Compound & Case & Method & Remark & Vertical level above valence band of β-Ga2O3 (charge +1 to +2) [eV] & Reorganization energy in the final charge state, q = +1 → +2 [eV] & Total mass-weighted displacement, +2/+1 [amu^½ Å] \\
\hline
V_O near the a-SiO$_{2}$/β-Ga$_{2}$O$_{3}$(-201) interface & 6.1 Å into the β-Ga2O3 from interface 1, at a site bonded to 4 Ga & HSE06 hybrid DFT & one site in one model; a metastable level; not converged with the cell's size; this method missed its lab check & 2.70 & 1.11 & 3.1 \\